gas-phase formation of AlH(SiCl3)(CH3) and CH4 from AlH(CH3)2 and SiHCl3 by silylation by transition-state theory with Eckart tunneling on CCSD(T)//ωB97X-D3(BJ) (remark: not checked against measurements) -> log10 of the high-pressure-limit rate constant (cm³ molecule⁻¹ s⁻¹) at 100 °C -32.4, log10 of the high-pressure-limit rate constant (cm³ molecule⁻¹ s⁻¹) at 200 °C -28.7, log10 of the high-pressure-limit rate constant (cm³ molecule⁻¹ s⁻¹) at 300 °C -26.2, log10 of the high-pressure-limit rate constant (cm³ molecule⁻¹ s⁻¹) at 400 °C -24.4
free-standing (001) slab of monoclinic (P21/c) Hf0.5Zr0.5O2 with 6 cation layers, Hf and Zr in alternate planes, with 2 HCl taken up on each face per 27 Å² cell by r²SCAN on r²SCAN+rVV10 geometries (remark: not checked against measurements; sensitive to the arrangement of H) -> abs. face-to-face vacuum-level offset 0.16 eV
a-InGaZnO (In:Ga:Zn = 1:1:2), Zn atom (neighbours O at 1.87, 1.87 and 2.07 Å; H at 1.81 Å; nearest metal In at 2.93 Å; 1.81 Å from the defect) at an O vacancy holding one H (charge +1; as H on metal; the missing O was bonded to 3 In and 1 Zn; nearest metals Zn at 1.9 Å, In at 2.2 Å, In at 2.3 Å, In at 2.7 Å and Zn at 3.6 Å) by HSE06 on r²SCAN geometries (remark: such values missed their lab check; a learned potential made the glass; includes a lasting rearrangement of the glass) -> ⁶⁷Zn quadrupole coupling constant (C_Q) -42.1 MHz, asymmetry parameter η of the electric field gradient tensor 0.71
D022 VNi3 [I4/mmm] by LAK (remark: not checked against measurements) -> ρλ along the a axis at constant λ 13.1 ×10⁻¹⁶ Ω m², resistivity–mean free path product for transport along c, constant-λ approximation 11.3 ×10⁻¹⁶ Ω m², (ρ₀λ)_avg, average over transport directions, constant mean free path 12.4 ×10⁻¹⁶ Ω m²
Ni on the Ru site at the Σ3 (112)[1-10] symmetric tilt grain boundary of CsCl-type RuAl, 1.15 solute atoms per nm² by RPBE (remark: not checked against measurements; the solute's site lies off the boundary plane) -> E_seg (best site, relative to the matching site in bulk RuAl, negative if bound) -0.01 eV
reaction Ru(MeCp)2* → Ru(cyclo[C(CH2)CHCHCHCH])(MeCp)* + H* on Ru(0001) by rev-vdW-DF2 (remark: this method puts whole depositions too far uphill) -> reaction energy relative to isolated adsorbed species, without coadsorbate interactions -1.96 eV
amorphous InGaZnO4 of low density (4.75 g/cm³), H atom (neighbours Ga at 1.56 Å (which has 3 O); nearest O at 2.65 and 2.67 Å) at an O vacancy holding two H (charge 0; as two H on metals; the missing O was bonded to 1 Ga and 2 Zn; nearest metals Ga at 1.8 Å, Zn at 2.0 Å, Zn at 2.8 Å, In at 2.9 Å and Ga at 3.7 Å) by DFT (r2SCAN) (remark: such values missed their lab check, which had only other elements; a learned potential made the glass) -> ²H NMR quadrupolar coupling parameter C_Q 0.074 MHz, asymmetry parameter η of the electric field gradient tensor 0.02
gas-phase dissociative ionization e⁻ + GeH2(vinyl) → GeH(vinyl)⁺ (rearranged) + H + 2 e⁻ by CCSD(T)//ωB97X-D3(BJ) (remark: not checked against measurements) -> thermochemical threshold Eth(0 K) 9.78 eV
Al(C2H5)2* + TiF4* ⟶ Al(C2H5)2F* + TiF3* step at the Al-terminated γ-TiAl (110) slab by harmonic transition-state theory on RPBE//rev-vdW-DF2 (remark: may include the slab's own magnetism; a reactant or product has no intact minimum) -> log10 kb (s⁻¹ per site, unit coverages) at 300 °C 11.3
gas-phase dissociative ionization e⁻ + AlCpH2 → AlH2 + Cp⁺ + 2 e⁻ by CCSD(T)//ωB97X-D3(BJ) (remark: not checked against measurements) -> thermochemical threshold Eth(0 K) 11.81 eV
freestanding (011)-oriented ZrO2 thin film 12 cation layers thick, cut from the ferroelectric orthorhombic Pca2_1 phase, polar axis c, bare, faces named by its polarization as cut by r²SCAN+rVV10 (remark: not checked against measurements; the film left that phase as it relaxed, and what it became depends on the search; the k-mesh can miss a band edge) -> ionization energy I at the face with positive polarization charge 6.17 eV, ionization potential (IP) of the negative polar face 6.17 eV, electron affinity χ of the positively poled surface 2.04 eV, electron affinity E_vac − EC on the side with negative bound polarization charge 2.05 eV, calculated band-gap energy (counting any surface states) 4.13 eV
gaseous ScH⁻, doublet, anion of: scandium monohydride by ωB97X-D3(BJ) -> Sc–H interatomic distance 1.977 angstrom